| Crystal | Space group | Case | Functional | Remark | Result |
|---|---|---|---|---|---|
| amorphous SiO2 with 4.1 OH per nm² | - | surface O atom (bonded to Si, and to Nb of the adsorbate; 0.2 Å below the adsorbate-free surface's top heavy atom) beside the adsorbed product of the step O-H* + O-NbF4* → (O)2NbF3* + HF (earlier: NbF5 monomer binds at O-H and loses F as HF), coverage 0.69 per nm² | r2SCAN on r2SCAN+rVV10 geometries | one small patch, and a learned potential made the glass; the surface is metastable, as it has a lower form; the product may have lower forms | Bader charge of O (ground state) -1.33 e; Bader charge of O (with the core hole, counting its charge) -0.79 e |
| monoclinic HfO2 | P21/c | Sr on Hf's site next to a vacancy of O, charge -2, on the O site with 3 Hf at 2.04 to 2.14 Å | r²SCAN | the vacancy's electrons may be shared out unevenly | Bader charge of O (one atom 2.9 Å from the defect's centre) -1.32 e; Bader charge of O (mean over 2 atoms 3.1 Å from the defect's centre) -1.31 e; Bader charge of O (mean over 3 atoms 3.3 Å from the defect's centre) -1.36 e; Bader charge of O (one atom 3.5 Å from the defect's centre) -1.38 e; Bader charge of Hf (one atom 3.8 Å from the defect's centre) 2.64 e; Bader charge of O (one atom 3.9 Å from the defect's centre) -1.36 e |
| monoclinic ZrO2 | P21/c | Hf on Zr's site next to Ta on Zr's site, charge +1, atom: O with 1 Ta at 2.07 Å, 2 Zr at 2.18 to 2.32 Å and 1 Hf at 2.29 Å, 2.1 Å from the defect | r²SCAN | - | Bader charge of O (ground state) -1.32 e; change in the Bader charge of O (from the perfect crystal) 0.04 e |
| monoclinic gallia | - | In dopant on a Ga site adjacent to a Ge dopant on a Ga site (In_{Ga}–Ge_{Ga}), charge +1, on the Ga site with 4 O at 1.84 to 1.87 Å and the Ga site with 6 O at 1.94 to 2.07 Å, atom: O with 1 Ge at 1.76 Å, 1 Ga at 1.87 Å and 1 In at 2.13 Å, 1.8 Å from the defect | r²SCAN | - | Bader charge of O (ground state) -1.30 e; change in the Bader charge of O (from the perfect crystal) 0.00 e |